DFT results

We ran LC-ωPBE-D3(BJ)/SMD//B3LYP-D4 on the oxidation of the Si-Si linkage in Si(SiH₃)F₂-SiH₃ (a molecular model of silicon) in aqueous media with Cl₂ as the oxidant (3 further explicit waters, etchant at 1 mol/L, multistep oxidation) (remark: this method missed its lab check) and found that its Δ‡G at 25 °C (greatest increase from the reactants or any preceding local minimum) is 64.8 kJ mol⁻¹ and its log10 k (Eyring, per bond, k in s⁻¹, 25 °C, 1 M etchant) is 1.4.
We ran LC-ωPBE-D3(BJ)/SMD//B3LYP-D4 on the aqueous GeH(SiH₃)₂-SiH₃ + F⁻ reaction (Ge–Si cleavage, SiGe cluster model) (3 further explicit waters, etchant at 1 mol/L, an alternative to the lowest path found, direct path with no adduct) (remark: this method missed its lab check; rough, as a constrained structure stands in for a saddle; ωB97M-V's barriers for Ge and SiGe are far above those from measured etch rates) and found that its Δ‡G at 25 °C (greatest increase from the reactants or any preceding local minimum) is 196.7 kJ mol⁻¹.
We ran r2SCAN-D4/SMD//B3LYP-D4 on the breaking of the W-O bond in a cluster model of WO₃, WO₂(OH)-OWO₂OH, on reaction with HF₂⁻ in the aqueous phase (3 further explicit waters, etchant at 1 mol/L, a path on which the metal first binds the new group) (remark: this method missed its lab check; rough, as its top isn't a saddle; the metal has fewer neighbors than in many solids, so may react far more easily than its film; the metal may hold too few waters; ωB97M-V's barriers on metals are below measured ones; forms with a further bridge, which can be much lower, were left out) and found that its Δ‡G at 25 °C (greatest increase from the reactants or any preceding local minimum) is 35.0 kJ mol⁻¹ and its log10 k (Eyring, per bond, k in s⁻¹, 25 °C, 1 M etchant) is 6.7.
We ran ωB97M-V/SMD//B3LYP-D4 on the cleavage of the W–O bond by HF in water for the WO₂(OH)-OWO₂OH cluster model of WO₃ (3 further explicit waters, etchant at 1 mol/L, a path on which the metal first binds the new group) (remark: this method missed its lab check; the metal has fewer neighbors than in many solids, so may react far more easily than its film; the metal may hold too few waters; ωB97M-V's barriers on metals are below measured ones; forms with a further bridge, which can be much lower, were left out) and found that its Δ‡G at 25 °C (greatest increase from the reactants or any preceding local minimum) is 46.6 kJ mol⁻¹ and its log10 k (Eyring, per bond, k in s⁻¹, 25 °C, 1 M etchant) is 4.6.
When the cleavage of the In–O bond by H₃PO₄ in water for the In(OH)F(H₂O)-OIn(OH)₂(H₂O) cluster model of In₂O₃ (3 further explicit waters, etchant at 1 mol/L, an alternative to the lowest path found, a path on which the metal first binds the new group) is calculated with ωB97M-V/SMD//B3LYP-D4 (remark: this method missed its lab check; the metal has fewer neighbors than in many solids, so may react far more easily than its film; the metal may hold too few waters; ωB97M-V's barriers on metals are below measured ones; forms with a further bridge, which can be much lower, were left out), the Δ‡G at 25 °C (greatest increase from the reactants or any preceding local minimum) is 57.1 kJ mol⁻¹.
We ran ωB97M-V/SMD//B3LYP-D4 on the aqueous oxidation of the Si-Si bond of SiH(GeH3)(SiH3)-SiH3 (a cluster model of SiGe) by HO2⁻ (3 further explicit waters, etchant at 1 mol/L, multistep oxidation) (remark: this method missed its lab check) and found that its Δ‡G at 25 °C (greatest increase from the reactants or any preceding local minimum) is 48.1 kJ mol⁻¹, its log10 k (Eyring, per bond, k in s⁻¹, 25 °C, 1 M etchant) is 4.4 and its common logarithm of the per-bond second-order rate constant k_2 in L mol⁻¹ s⁻¹ (Eyring theory, 25 °C, infinite dilution) is 4.4.
We ran ωB97M-V/C-PCM//B3LYP-D4 on Si-Si bond oxidation by peracetic acid in water (Si cluster model SiH₂(OH)-SiH₂F) (3 further explicit waters, etchant at 1 mol/L, an alternative to the lowest path found, multistep oxidation) (remark: this method missed its lab check) and found that its Δ‡G at 25 °C (greatest increase from the reactants or any preceding local minimum) is 81.0 kJ mol⁻¹.
We ran PBE0-D3(BJ)/SMD//B3LYP-D4 on the aqueous SiF₃-OSi(OSiH₃)₃ + F⁻ reaction (Si–O cleavage, SiO₂ cluster model) (3 further explicit waters, etchant at 1 mol/L, associative path) (remark: this method missed its lab check) and found that its Δ‡G at 25 °C (greatest increase from the reactants or any preceding local minimum) is 39.5 kJ mol⁻¹ and its log10 k (Eyring, per bond, k in s⁻¹, 25 °C, 1 M etchant) is 5.9.
When the aqueous cleavage of the Ge-O bond of Ge(OH)3-OSiH3 (a cluster model of SiGe's oxide) by two HF (3 further explicit waters, etchant at 1 mol/L, its parts already together, an alternative to the lowest path found, associative path) is calculated with r2SCAN-D4/SMD//B3LYP-D4 (remark: this method missed its lab check), the Δ‡G at 25 °C (greatest increase from the reactants or any preceding local minimum) is 33.7 kJ mol⁻¹.
We ran LC-ωPBE-D3(BJ)/SMD//B3LYP-D4 on the aqueous cleavage of the B-N bond of B(OH)2-NHSiH3 (a cluster model of SiBN) by HF2⁻ (3 further explicit waters, etchant at 1 mol/L, an alternative to the lowest path found, associative path) (remark: this method missed its lab check) and found that its Δ‡G at 25 °C (greatest increase from the reactants or any preceding local minimum) is 87.3 kJ mol⁻¹.
We ran r2SCAN-D4/SMD//B3LYP-D4 on the SiH(SiH₃)₂-GeH₃ + HO₂⁻ reaction in aqueous solution (Si–Ge bond oxidation, SiGe cluster model) (3 further explicit waters, etchant at 1 mol/L, multistep oxidation) (remark: this method missed its lab check; ωB97M-V's barriers for Ge and SiGe are far above those from measured etch rates) and found that its Δ‡G at 25 °C (greatest increase from the reactants or any preceding local minimum) is 35.3 kJ mol⁻¹ and its log10 k (Eyring, per bond, k in s⁻¹, 25 °C, 1 M etchant) is 6.6.
We ran ωB97M-V/SMD//B3LYP-D4 on the aqueous cleavage of the Sn-O bond of Sn(OH)3-OGa(OH)2(H2O) (a cluster model of an oxide of In, Ga, Zn or Sn, such as IGZO or ITO) by HF2⁻ (3 further explicit waters, etchant at 1 mol/L, an alternative to the lowest path found, a path on which the metal first binds the new group) (remark: this method missed its lab check; the metal has fewer neighbors than in many solids, so may react far more easily than its film; the metal may hold too few waters; ωB97M-V's barriers on metals are below measured ones; forms with a further bridge, which can be much lower, were left out) and found that its Δ‡G at 25 °C (greatest increase from the reactants or any preceding local minimum) is 55.4 kJ mol⁻¹.
When the oxidation of the Si-Si linkage in Si(SiH₃)₂(OH)-SiH₃ (a molecular model of silicon) in aqueous media with H₂O₂ as the oxidant (1 further explicit water, etchant at 1 mol/L, an alternative to the lowest path found, one-step oxidation) is calculated with LC-ωPBE-D3(BJ)/SMD//B3LYP-D4 (remark: this method missed its lab check), the Δ‡G at 25 °C (greatest increase from the reactants or any preceding local minimum) is 164.7 kJ mol⁻¹.
When the reaction with liquid water that breaks the Ge–N bond in a Ge(OH)₃-NHGe(OH)₃ cluster representing the oxidized surface of germanium nitride (3 further explicit waters, in pure water, associative path) is calculated with r2SCAN-D4/SMD//B3LYP-D4 (remark: this method missed its lab check), the Δ‡G at 25 °C (greatest increase from the reactants or any preceding local minimum) is 46.0 kJ mol⁻¹ and the log10 k (Eyring, per bond, k in s⁻¹, 25 °C, pure water) is 4.7.
When the aqueous cleavage of the Si-Ge bond of Si(OSiH3)(GeH3)2-GeH3 (a cluster model of SiGe under its native oxide) by water (3 further explicit waters, in pure water, direct path with no adduct) is calculated with r2SCAN-D4/SMD//B3LYP-D4 (remark: this method missed its lab check; ωB97M-V's barriers for Ge and SiGe are far above those from measured etch rates), the Δ‡G at 25 °C (greatest increase from the reactants or any preceding local minimum) is 78.8 kJ mol⁻¹ and the log10 k (Eyring, per bond, k in s⁻¹, 25 °C, pure water) is -1.0.
We ran ωB97M-V/C-PCM//B3LYP-D4 on the aqueous cleavage of the Ge-O bond of Ge(OH)3-OSiH3 (a cluster model of SiGe's oxide) by H2SO4 (3 further explicit waters, etchant at 1 mol/L, its parts already together, an alternative to the lowest path found, associative path) (remark: this method missed its lab check; rough, as a constrained structure stands in for a saddle) and found that its Δ‡G at 25 °C (greatest increase from the reactants or any preceding local minimum) is 46.3 kJ mol⁻¹.
When HF₂⁻-induced rupture of the Ge–O linkage of Ge(OH)₃-OH in aqueous medium (3 further explicit waters, etchant at 1 mol/L, associative path) is calculated with PBE0-D3(BJ)/SMD//B3LYP-D4 (remark: this method missed its lab check), the Δ‡G at 25 °C (greatest increase from the reactants or any preceding local minimum) is 30.4 kJ mol⁻¹ and the log10 k (Eyring, per bond, k in s⁻¹, 25 °C, 1 M etchant) is 7.5.
We ran ωB97M-V/C-PCM//B3LYP-D4 on the aqueous cleavage of the Si-O bond of Si(OH)3-OSi(OH)3 (a cluster model of SiO2) by acetic acid (3 further explicit waters, etchant at 1 mol/L, associative path) (remark: this method missed its lab check) and found that its Δ‡G at 25 °C (greatest increase from the reactants or any preceding local minimum) is 71.6 kJ mol⁻¹ and its log10 k (Eyring, per bond, k in s⁻¹, 25 °C, 1 M etchant) is 0.2.
When the breaking of the Si-Sn bond in a cluster model of SiGeSn, SiH₃-SnH₃, on reaction with OH⁻ in the aqueous phase (3 further explicit waters, etchant at 1 mol/L, an alternative to the lowest path found, direct path with no adduct) is calculated with ωB97M-V/C-PCM//B3LYP-D4 (remark: this method missed its lab check; a structure keeps a stray imaginary mode), the Δ‡G at 25 °C (greatest increase from the reactants or any preceding local minimum) is 49.4 kJ mol⁻¹.
We ran PBE0-D3(BJ)/SMD//B3LYP-D4 on the aqueous oxidation of the Si-H bond of SiH2(SiH3)-H (a cluster model of silicon) by HO2⁻ (3 further explicit waters, etchant at 1 mol/L, multistep oxidation) (remark: this method missed its lab check) and found that its Δ‡G at 25 °C (greatest increase from the reactants or any preceding local minimum) is 68.7 kJ mol⁻¹ and its log10 k (Eyring, per bond, k in s⁻¹, 25 °C, 1 M etchant) is 0.8.
We ran PBE0-D3(BJ)/SMD//B3LYP-D4 on the aqueous-phase oxidation of GeF₃-SiH₃ (a model cluster for SiGe) with H₂O₂ at the Ge-Si bond (3 further explicit waters, etchant at 1 mol/L, multistep oxidation) (remark: this method missed its lab check; another path, with a much lower barrier, may be taken instead; ωB97M-V's barriers for Ge and SiGe are far above those from measured etch rates) and found that its Δ‡G at 25 °C (greatest increase from the reactants or any preceding local minimum) is 43.6 kJ mol⁻¹ and its log10 k (Eyring, per bond, k in s⁻¹, 25 °C, 1 M etchant) is 5.2.
We ran ωB97M-V/C-PCM//B3LYP-D4 on Sc-O bond breaking by HF(aq) plus H₃O⁺(aq) in Sc₂O₃ modeled as a ScF₂(H₂O)-OSc(OH)₂(H₂O) cluster (3 further explicit waters, etchant at 1 mol/L, its parts already together, an alternative to the lowest path found, a path on which the metal first binds the new group) (remark: this method missed its lab check; the metal has fewer neighbors than in many solids, so may react far more easily than its film; the metal may hold too few waters; ωB97M-V's barriers on metals are below measured ones; forms with a further bridge, which can be much lower, were left out) and found that its Δ‡G at 25 °C (greatest increase from the reactants or any preceding local minimum) is 60.9 kJ mol⁻¹.
When the aqueous cleavage of the Ga-O bond of [Ga(OH)3-OSi(OH)3]⁻ (a cluster model of a silicate of Ga) by acid hydrolysis with H3O⁺ (3 further explicit waters, etchant at 1 mol/L, hydrolysis) is calculated with ωB97M-V/SMD//B3LYP-D4 (remark: this method missed its lab check; the metal has fewer neighbors than in many solids, so may react far more easily than its film; the metal may hold too few waters; ωB97M-V's barriers on metals are below measured ones; forms with a further bridge, which can be much lower, were left out), the Δ‡G at 25 °C (greatest increase from the reactants or any preceding local minimum) is 32.6 kJ mol⁻¹ and the log10 k (Eyring, per bond, k in s⁻¹, 25 °C, 1 M etchant) is 7.1.
When the aqueous oxidation of the Si-H bond of Si(SiH3)(OH)2-H (a cluster model of silicon) by H2O2 (3 further explicit waters, etchant at 1 mol/L, an alternative to the lowest path found, multistep oxidation) is calculated with DLPNO-CCSD(T)/CBS//B3LYP-D4 plus ωB97M-V/SMD solvation (remark: this method missed its lab check), the Δ‡G at 25 °C (greatest increase from the reactants or any preceding local minimum) is 123.0 kJ mol⁻¹.
We ran ωB97M-V/C-PCM//B3LYP-D4 on the breaking of the In-P bond in a cluster model of InP, InCl₂(H₂O)-PH₂, on reaction with OH⁻ in the aqueous phase (3 further explicit waters, etchant at 1 mol/L, hydrolysis) (remark: this method missed its lab check; the metal has fewer neighbors than in many solids, so may react far more easily than its film; the metal may hold too few waters; ωB97M-V's barriers on metals are below measured ones) and found that its Δ‡G at 25 °C (greatest increase from the reactants or any preceding local minimum) is 97.3 kJ mol⁻¹ and its log10 k (Eyring, per bond, k in s⁻¹, 25 °C, 1 M etchant) is -4.2.
We ran LC-ωPBE-D3(BJ)/SMD//B3LYP-D4 on the aqueous cleavage of the In-N bond of [In(OH)3-NH2]⁻ (a cluster model of InN in an alkali) by H3PO4 (3 further explicit waters, etchant at 1 mol/L, a path on which the metal first binds the new group) (remark: this method missed its lab check; the metal has fewer neighbors than in many solids, so may react far more easily than its film; the metal may hold too few waters; ωB97M-V's barriers on metals are below measured ones) and found that its Δ‡G at 25 °C (greatest increase from the reactants or any preceding local minimum) is 50.0 kJ mol⁻¹ and its log10 k (Eyring, per bond, k in s⁻¹, 25 °C, 1 M etchant) is 4.0.
We ran r2SCAN-D4/SMD//B3LYP-D4 on Si–N bond cleavage in Si(OH)₃-NH₂ (a silicon nitride cluster model) by HF₂⁻ with NH₄⁺ in aqueous solution (3 further explicit waters, etchant at 1 mol/L, its parts already together, associative path) (remark: this method missed its lab check; ωB97M-V's Si-N barriers are far below those from measured etch rates) and found that its Δ‡G at 25 °C (greatest increase from the reactants or any preceding local minimum) is 20.1 kJ mol⁻¹ and its base-10 logarithm of the per-bond Eyring rate in s⁻¹ at 25 °C and a pre-associated etchant concentration of 1 mol L⁻¹ is 9.3.
When Si–O bond cleavage by H₂SO₄ in the low-k organosilicate cluster model Si(CH₃)(OH)₂-OSiH₃ in aqueous solution (3 further explicit waters, etchant at 1 mol/L, its parts already together, an alternative to the lowest path found, associative path) is calculated with ωB97M-V/SMD//B3LYP-D4 (remark: this method missed its lab check), the Δ‡G at 25 °C (greatest increase from the reactants or any preceding local minimum) is 82.4 kJ mol⁻¹.
We ran r2SCAN-D4/SMD//B3LYP-D4 on the aqueous cleavage of the Si-O bond of Si(OH)3-OAs(OH)2 (a cluster model of arsenic-doped oxide) by water (helped by H3PO4) (3 further explicit waters, etchant at 1 mol/L, an alternative to the lowest path found, associative path) (remark: this method missed its lab check) and found that its Δ‡G at 25 °C (greatest increase from the reactants or any preceding local minimum) is 70.9 kJ mol⁻¹.
We ran ωB97M-V/C-PCM//B3LYP-D4 on the cleavage of the Si–O bond by HF in water for the Si(OSiH₃)₃-OSiH₃ cluster model of SiO₂ (3 further explicit waters, etchant at 1 mol/L, associative path) (remark: this method missed its lab check) and found that its Δ‡G at 25 °C (greatest increase from the reactants or any preceding local minimum) is 77.7 kJ mol⁻¹ and its log10 k (Eyring, per bond, k in s⁻¹, 25 °C, 1 M etchant) is -0.8.
When the aqueous wet-etch step in which HF breaks the Ge-H bond of GeH(GeH₃)₂-H (a cluster model for germanium) (no further explicit waters, etchant at 1 mol/L, direct path with no adduct) is calculated with ωB97M-V/SMD//B3LYP-D4 (remark: this method missed its lab check; ωB97M-V's barriers for Ge and SiGe are far above those from measured etch rates), the Δ‡G at 25 °C (greatest increase from the reactants or any preceding local minimum) is 169.2 kJ mol⁻¹, the log10 k (Eyring, per bond, k in s⁻¹, 25 °C, 1 M etchant) is -16.9 and the common logarithm of the per-bond second-order rate constant k_2 in L mol⁻¹ s⁻¹ (Eyring theory, 25 °C, infinite dilution) is -16.9.
We ran ωB97M-V/SMD//B3LYP-D4 on water-induced Sc–O bond scission in aqueous Sc(OH)F(H₂O)-OSc(OH)₂(H₂O) (a molecular model of Sc₂O₃) (3 further explicit waters, in pure water, hydrolysis) (remark: this method missed its lab check; the metal has fewer neighbors than in many solids, so may react far more easily than its film; the metal may hold too few waters; ωB97M-V's barriers on metals are below measured ones; forms with a further bridge, which can be much lower, were left out) and found that its Δ‡G at 25 °C (greatest increase from the reactants or any preceding local minimum) is 47.5 kJ mol⁻¹ and its log10 k (Eyring, per bond, k in s⁻¹, 25 °C, pure water) is 4.5.